First-principles data

formula & system & functional & remark & electron-impact ionization rate coefficient (Maxwellian electrons, kT = 2 eV) [m³/s] & electron-impact ionization rate coefficient (Maxwellian electrons, kT = 3 eV) [m³/s] & electron-impact ionization rate coefficient (Maxwellian electrons, kT = 5 eV) [m³/s] & electron-impact ionization rate coefficient (Maxwellian electrons, kT = 10 eV) [m³/s] \\
\hline
gaseous SnH2I & name: dihydridoiodotin & binary-encounter-Bethe (BEB) theory on Hartree-Fock orbitals with an ωB97M-V threshold & not checked against measurements & 6.7e-16 & 4.4e-15 & 2.4e-14 & 9.8e-14 \\
gaseous Ru(CO)3(PH3) & name: tricarbonyl(phosphine)ruthenium & binary-encounter-Bethe (BEB) theory on Hartree-Fock orbitals with an ωB97M-V threshold & not checked against measurements; Hartree-Fock's electronic state may differ from DFT's & 7.5e-16 & 4.5e-15 & 2.4e-14 & 1.2e-13 \\
gaseous SnMe3Ph & name: trimethyl(phenyl)tin & binary-encounter-Bethe (BEB) theory on Hartree-Fock orbitals with an ωB97M-V threshold & not checked against measurements & 8.1e-16 & 5.9e-15 & 3.6e-14 & 1.8e-13 \\
gaseous GaF3(PMe3) & name: trifluoro(trimethylphosphine)gallium & binary-encounter-Bethe (BEB) theory on Hartree-Fock orbitals with an ωB97M-V threshold & not checked against measurements & 1.1e-16 & 1.2e-15 & 1.1e-14 & 7.8e-14 \\
gaseous CuCl(C2Me2) & name: (2-butyne)chlorocopper & binary-encounter-Bethe (BEB) theory on Hartree-Fock orbitals with an ωB97M-V threshold & not checked against measurements; its ionization threshold is unsure; Hartree-Fock's electronic state may differ from DFT's & 5.1e-16 & 3.5e-15 & 2e-14 & 1e-13 \\
gaseous Ru(dmpd) & name: (2,4-dimethylpentadienyl)ruthenium & binary-encounter-Bethe (BEB) theory on Hartree-Fock orbitals with an ωB97M-V threshold & not checked against measurements; Hartree-Fock's electronic state may differ from DFT's & 1.8e-15 & 8.7e-15 & 4.2e-14 & 1.8e-13 \\
gaseous Pd(acac)2 & name: bis(acetylacetonato)palladium & binary-encounter-Bethe (BEB) theory on Hartree-Fock orbitals with an ωB97M-V threshold & not checked against measurements; Hartree-Fock's electronic state may differ from DFT's & 7.2e-16 & 5.3e-15 & 3.5e-14 & 1.9e-13 \\
gaseous ZnEt2(SMe2) & name: (dimethyl sulfide)diethylzinc & binary-encounter-Bethe (BEB) theory on Hartree-Fock orbitals with an ωB97M-V threshold & not checked against measurements & 7.9e-16 & 5.5e-15 & 3.3e-14 & 1.7e-13 \\
gaseous GaMe2(SiH3) & name: dimethyl(silyl)gallium & binary-encounter-Bethe (BEB) theory on Hartree-Fock orbitals with an ωB97M-V threshold & not checked against measurements & 4.1e-16 & 3.1e-15 & 2e-14 & 1e-13 \\
gaseous Pd(PMe3) & name: (trimethylphosphine)palladium & binary-encounter-Bethe (BEB) theory on Hartree-Fock orbitals with an ωB97M-V threshold & not checked against measurements; Hartree-Fock's electronic state may differ from DFT's & 1.3e-15 & 7.1e-15 & 3.5e-14 & 1.5e-13 \\
gaseous RhBr4 & name: rhodium tetrabromide & binary-encounter-Bethe (BEB) theory on Hartree-Fock orbitals with an ωB97M-V threshold & not checked against measurements; its ionization threshold is unsure; Hartree-Fock's electronic state may differ from DFT's & 4.3e-16 & 3.9e-15 & 2.7e-14 & 1.4e-13 \\
gaseous tBuBr & name: tert-butyl bromide & binary-encounter-Bethe (BEB) theory on Hartree-Fock orbitals with an ωB97M-V threshold & not checked against measurements & 3.9e-16 & 3.1e-15 & 2e-14 & 1e-13 \\
gaseous CrBr2 & name: chromium dibromide & binary-encounter-Bethe (BEB) theory on Hartree-Fock orbitals with an ωB97M-V threshold & not checked against measurements; its ionization threshold is unsure; Hartree-Fock's electronic state may differ from DFT's & 3.5e-16 & 3e-15 & 1.9e-14 & 9.1e-14 \\
gaseous CF2BrCF2Br & name: 1,2-dibromotetrafluoroethane & binary-encounter-Bethe (BEB) theory on Hartree-Fock orbitals with an ωB97M-V threshold & not checked against measurements & 1.6e-16 & 1.6e-15 & 1.2e-14 & 7.4e-14 \\
gaseous GaEt2 & name: diethylgallium & binary-encounter-Bethe (BEB) theory on Hartree-Fock orbitals with an ωB97M-V threshold & not checked against measurements & 8.7e-16 & 4.6e-15 & 2.4e-14 & 1.1e-13 \\
gaseous CdH2 & name: cadmium dihydride & binary-encounter-Bethe (BEB) theory on Hartree-Fock orbitals with an ωB97M-V threshold & not checked against measurements & 1.6e-16 & 1.3e-15 & 7.9e-15 & 3.8e-14 \\